We ran HSE06 on the (Y_Al + O_i) complex in alpha-aluminium oxide (charge -1, spin 1/2, about C1 symmetry, nucleus: Al with 6 O at 1.84 to 2.04 Å, 1.9 Å from the atom with the most spin) (remark: this charge is never the stable one) and found that its quadrupole coupling eQVzz/h of ²⁷Al is 5.20 MHz, its field-gradient asymmetry η is 0.87, its net spin on the atom (in its Voronoi cell) is -0.005 electrons, its net s spin on the atom (in its PAW sphere) is -0.001 electrons, its net p spin on the atom (in its PAW sphere) is -0.003 electrons and its net d spin on the atom (in its PAW sphere) is -0.001 electrons.